Simulation summary

When dissociative electron attachment to gas-phase CH₃CF₂CH₃ producing CH₃CF₂⁻ and CH₃ (parent molecule: 2,2-difluoropropane) is calculated with B2GP-PLYP-D3(BJ)//ωB97X-D3(BJ) (remark: not checked against measurements), the 0 K thermochemical threshold energy is 3.35 eV.
We ran CCSD(T)//ωB97X-D3(BJ) on the gas-phase dissociative electron attachment e⁻ + nPrOH → CH3CH2CHOH + H⁻ (parent molecule: 1-propanol) (remark: not checked against measurements) and found that its 0 K thermochemical threshold energy is 3.32 eV.